DFT results

[DFT (r2SCAN)] BaFCl (space group #187) (remark: doubtful: two programs disagree under PBEsol): lattice thermal conductivity perpendicular to the c axis at 300 K = 2.304 W/(m K)
[PBE0] Cs2Na2OAt2 (space group I4/mmm) (remark: without LO-TO splitting): highest optical phonon frequency at Γ = 301 1/cm
[PBEsol+DMFT] NiCuSn4 (space group #123): long-time d-shell moment in the paramagnet (maximum over sites) = 0.045 μB, largest instantaneous d-shell moment m_inst = 0.950 μB, quasiparticle mass enhancement = 1.075
[MACE-MPA-0 (machine-learned potential)] Ca4AsSbO (space group #107), +1.6% equibiaxial strain in (100): mean atomic volume = 25.6 Å3/atom
[HISS] PtAu2 (space group #164): mean atomic volume = 16.5 Å3/atom
[DFT (LDA)] Ga2AlN2P (space group #156): density of states within about 0.2 eV of the Fermi energy = 0.085 states/eV per atom
[r2SCANh+SOC] Mg4Se3Te (space group Cm), -0.5% uniaxial strain along [010]: calculated Eg^dir = 3.006 eV
[Stillinger-Weber (force field)] Cd3Zn2Se2Te3 (space group #160): second-order elastic constant C44 = 22.07 GPa, Poisson's ratio (Voigt–Reuss–Hill average) = 0.296, aggregate compressional wave velocity VP = 3.789 km s⁻¹, transverse sound velocity vt of the polycrystalline aggregate = 2.040 km s⁻¹, Debye temperature derived from elastic moduli = 220.3 K
[hybrid DFT (HSE06)] Na2TiTeO6 (space group #146), -0.8% equibiaxial strain in (0001): unit-cell parameter a = 5.171 Å, c lattice constant = 15.92 Å, ρ_calc = 4.289 g/cc, mean nearest-neighbour distance = 1.985 Å, smallest first-neighbour distance of titanium = 1.910 Å, longest Ti–X distance (X = first-shell neighbor) = 2.017 Å
[SevenNet-0 (machine-learned potential)] V5Au (space group Cmmm): bulk modulus B0 = 189 GPa
[DFT (r2SCAN)] RbIn4 (space group #139): c-axis resistivity–mean free path product = 60.81 10⁻¹⁶ Ω m²
[MACE-MPA-0 (machine-learned potential)] TiCoAl (space group #107): second-order elastic constant C44 = 63.48 GPa, Poisson's ratio (Voigt–Reuss–Hill average) = 0.327, aggregate compressional wave velocity VP = 6.208 km s⁻¹, transverse sound velocity vt of the polycrystalline aggregate = 3.145 km s⁻¹, Debye temperature derived from elastic moduli = 436.7 K